Computed values

At the HSE level, an As vacancy with 2 H atoms added near the interface between Al₂O₃ and cation-terminated In₀.₅Ga₀.₅As(001) (2.0 Å beneath interface 1 in In₀.₅Ga₀.₅As, upper cation-terminated (001) In₀.₅Ga₀.₅As–Al₂O₃ interface) (remark: one site in one model; the passivant doesn't stay bonded at the defect; its depth differs with its charge) shows a net spin moment (charge state +4) of 1 μB and a largest Hirshfeld spin of one atom, on In (charge state +4) of 0.32 μB.

At the HSE level, an O dangling bond (backed by one Si) with added CH3 near the interface of SiO2 on the polar faces of 4H-SiC (3.3 Å into the amorphous SiO₂ from interface 1, the Si face (0001) of 4H-SiC against SiO₂) (remark: one site in one model) shows a net spin moment (charge state +2) of 0.00 μB.

At the HSE level, O vacancy with added F near the amorphous HfO₂/amorphous SiO₂ interface (d_int = 2.7 Å (in a-HfO₂, from interface #1)) (remark: one site in one model) shows a net spin moment (charge state 0) of 1 μB, a length of the F atom's shortest bond, to Hf (charge state 0) of 2.165 Å, an intrinsic atomic orbital (IAO) charge of the F atom (charge state 0) of -0.51 e and a largest Hirshfeld spin of one atom, on Hf (charge state 0) of 0.38 μB.

At the HSE level, a regular Si-Si bond with added H and F near the interface of SiO2 on Si0.75Ge0.25(001) strained to Si (1.6 Å from interface 1 on the Si₀.₇₅Ge₀.₂₅ side) (remark: one site in one model; its depth differs with its charge) shows a net spin moment (charge state 0) of 0.00 μB.